Calculated properties

compound	symmetry	system	theory	remark	result
TiAl3	I4/mmm	O_i migration, in the fastest direction, nearly isotropic, under 1 bar of O2, as if the solution stayed dilute and no compound formed	RPBE + harmonic transition-state theory on rescaled r²SCAN geometries and vibrations	not checked against measurements; beyond the dilute limit, so only a formal value	log₁₀ of the permeability Φ (atoms m⁻¹ s⁻¹) at 100 °C 37.3; log₁₀ of the permeability Φ (atoms m⁻¹ s⁻¹) at 400 °C 28.7; log₁₀ of the permeability Φ (atoms m⁻¹ s⁻¹) at 800 °C 24.8
Ta	Im-3m	Cl_i migration, under 1 bar each of HCl and H2, as if the solution stayed dilute and no compound formed	r²SCAN+rVV10 + harmonic transition-state theory on rescaled r²SCAN geometries and vibrations	not checked against measurements	log₁₀ of the permeability Φ (atoms m⁻¹ s⁻¹) at 100 °C -28.7; log₁₀ of the permeability Φ (atoms m⁻¹ s⁻¹) at 400 °C -8.3; log₁₀ of the permeability Φ (atoms m⁻¹ s⁻¹) at 800 °C 1.2
TaB2	P6/mmm	H_i migration, no tunneling, in the fastest direction, within the (001) plane, under 1 bar of H2, as if the solution stayed dilute and no compound formed	r²SCAN + harmonic transition-state theory	not checked against measurements; the real crystal is probably full of vacancies, unlike this ideal one	log₁₀ of the permeability Φ (atoms m⁻¹ s⁻¹) at 100 °C -23.5; log₁₀ of the permeability Φ (atoms m⁻¹ s⁻¹) at 400 °C -4.6; log₁₀ of the permeability Φ (atoms m⁻¹ s⁻¹) at 800 °C 4.2
Pt	Fm-3m	Cl_i migration, under 1 bar each of HCl and H2, as if the solution stayed dilute and no compound formed	r²SCAN + harmonic transition-state theory	not checked against measurements; run without spin, though r2SCAN would give the crystal moments; the small cell strains the interstitial, raising its energy; the small cell strains the saddle, raising its energy	log₁₀ of the permeability Φ (atoms m⁻¹ s⁻¹) at 100 °C -80.7; log₁₀ of the permeability Φ (atoms m⁻¹ s⁻¹) at 400 °C -37.0; log₁₀ of the permeability Φ (atoms m⁻¹ s⁻¹) at 800 °C -16.7
TaC	Fm-3m	O_i migration, under 1 bar each of H2O and H2, as if the solution stayed dilute and no compound formed	r²SCAN+rVV10 + harmonic transition-state theory on rescaled r²SCAN geometries and vibrations	not checked against measurements	log₁₀ of the permeability Φ (atoms m⁻¹ s⁻¹) at 100 °C -49.4; log₁₀ of the permeability Φ (atoms m⁻¹ s⁻¹) at 400 °C -18.3; log₁₀ of the permeability Φ (atoms m⁻¹ s⁻¹) at 800 °C -3.7
Rh	Fm-3m	Br_i migration, under 1 bar of Br2, as if the solution stayed dilute and no compound formed	r²SCAN+rVV10 + harmonic transition-state theory on rescaled r²SCAN geometries and vibrations	not checked against measurements; the small cell strains the interstitial, raising its energy; the small cell strains the saddle, raising its energy	log₁₀ of the permeability Φ (atoms m⁻¹ s⁻¹) at 100 °C -96.2; log₁₀ of the permeability Φ (atoms m⁻¹ s⁻¹) at 400 °C -45.4; log₁₀ of the permeability Φ (atoms m⁻¹ s⁻¹) at 800 °C -21.8
Ni3Si	Pm-3m	N_i migration, under 1 bar of N2, as if the solution stayed dilute and no compound formed	r²SCAN + harmonic transition-state theory	not checked against measurements; reaching this path from the most stable site may cost more	log₁₀ of the permeability Φ (atoms m⁻¹ s⁻¹) at 100 °C -24.9; log₁₀ of the permeability Φ (atoms m⁻¹ s⁻¹) at 400 °C -5.8; log₁₀ of the permeability Φ (atoms m⁻¹ s⁻¹) at 800 °C 3.2
Ti2AlC	P63/mmc	H migration by the interstitial mechanism, no tunneling, in the fastest direction, within the (001) plane, under 1 bar of H2, as if the solution stayed dilute and no compound formed	r²SCAN + harmonic transition-state theory	not checked against measurements; beyond the dilute limit, so only a formal value	log₁₀ of the permeability Φ (atoms m⁻¹ s⁻¹) at 100 °C 17.4; log₁₀ of the permeability Φ (atoms m⁻¹ s⁻¹) at 400 °C 18.1
RhAl	Pm-3m	H_i migration, no tunneling, under 1 bar of H2, as if the solution stayed dilute and no compound formed	r²SCAN + harmonic transition-state theory	not checked against measurements	log₁₀ of the permeability Φ (atoms m⁻¹ s⁻¹) at 100 °C -4.6; log₁₀ of the permeability Φ (atoms m⁻¹ s⁻¹) at 400 °C 6.1; log₁₀ of the permeability Φ (atoms m⁻¹ s⁻¹) at 800 °C 11.1
W	Im-3m	B_i migration, under 1 bar each of B2H6 and H2, as if the solution stayed dilute and no compound formed	r²SCAN+rVV10 + harmonic transition-state theory on rescaled r²SCAN geometries and vibrations	the same calculation in r2SCAN missed its lab check on diffusivities	log₁₀ of the permeability Φ (atoms m⁻¹ s⁻¹) at 100 °C -24.5; log₁₀ of the permeability Φ (atoms m⁻¹ s⁻¹) at 400 °C -1.2; log₁₀ of the permeability Φ (atoms m⁻¹ s⁻¹) at 800 °C 9.6
Ru2Al3	I4/mmm	F_i migration, in the fastest direction, within the (001) plane, under 1 bar of F2, as if the solution stayed dilute and no compound formed	r²SCAN + harmonic transition-state theory	not checked against measurements; the barrier differs much at the rougher settings that chose the path; beyond the dilute limit, so only a formal value	log₁₀ of the permeability Φ (atoms m⁻¹ s⁻¹) at 100 °C 13.5; log₁₀ of the permeability Φ (atoms m⁻¹ s⁻¹) at 400 °C 15.5
TiAl	P4/mmm	S migration by the interstitial mechanism, in the fastest direction, along [001], under 1 bar each of H2S and H2, as if the solution stayed dilute and no compound formed	r²SCAN+rVV10 + harmonic transition-state theory on rescaled r²SCAN geometries and vibrations	not checked against measurements; run without spin, though r2SCAN would give the crystal moments	log₁₀ of the permeability Φ (atoms m⁻¹ s⁻¹) at 100 °C -12.7; log₁₀ of the permeability Φ (atoms m⁻¹ s⁻¹) at 400 °C 2.0; log₁₀ of the permeability Φ (atoms m⁻¹ s⁻¹) at 800 °C 9.0